First-principles data

Compound & Space group & Case & Method & Remark & Specific surface energy [J m-2] \\
\hline
Cs2SnF6 & P-3m1 & (01-12) surface & r²SCAN & - & 0.18 \\
CsSbS2 & P21/c & (100) face & r2SCAN+rVV10 & - & 0.18 \\
ordered Mg0.75Zn0.25Se & P-43m & (331) face & r2SCAN+rVV10 & - & 0.76 \\
Nb2CAs MAX phase & - & (0001) face & r²SCAN & - & 1.79 \\
Sm5Ir2Bi & I4/mcm & (001) face & r²SCAN & - & 0.66 \\
Li5AsSe4Br2 & Amm2 & (100) face & r2SCAN+rVV10 & - & 0.33 \\
In3AsSe2S & Pmn21 & (110) face & r2SCAN+rVV10 & - & 0.54 \\
CaAg2Si2 & I4/mmm & (112) face & r²SCAN & - & 0.94 \\
HfZr2Co9 & R-3m & (01-15) face & r²SCAN & - & 2.35 \\
ScHf3Co8 & R3m & (10-17) face & r²SCAN & - & 2.48 \\
BaBiO3 & Pm-3m & (221) face & r²SCAN & perhaps lowered by a distortion & 0.61 \\
CdBe2Se3 & Fdd2 & (100) surface & r2SCAN+rVV10 & - & 0.53 \\
SrPtGe & P213 & (211) face & r2SCAN+rVV10 & - & 1.20 \\
Ag2MgGeS4 & Pc & (011) surface & r²SCAN & - & 0.35 \\
Mn3Cu5 & Cmmm & (100) face & r²SCAN & - & 1.85 \\
Zr4SiC2 & Cmcm & (130) face & r²SCAN & - & 1.75 \\